Calculated properties

Within GFN1-xTB (tight binding), Ge5Si (P2/m) is found to have an elastic Debye temperature of 318.3 K. Within GGA-PBE, CoRuAl2 (P4/mmm) is found to have an elastic Debye temperature of 562.4 K. Bi2Mg2Ca (P-3m1, No. 164) was studied in r²SCAN, where its elastic Debye temperature equals 226.9 K. Within PET-OMat-S (machine-learned potential), MoNb (Pm-3m, No. 221) is found to have an elastic Debye temperature of 321.1 K. In experiments on Nb0.5Mo0.5 (alloy, bcc, Im-3m), the Debye temperature is 380 K (calorimetric). CuAu-I ordered InGaAs2 (P-4m2) was studied in DFT-LDA (remark: doubtful), where its elastic Debye temperature equals 277.0 K. HLuO2 (Pmn21, No. 31) was studied in r²SCAN+D4+SOC, where its elastic Debye temperature equals 435.8 K. Within GGA-PBEsol, Al2AsSb (P-4m2, No. 115) is found to have an elastic Debye temperature of 322.1 K. InScN2 (R-3m, No. 166) was studied in GGA-PBE, where its elastic Debye temperature equals 598.4 K.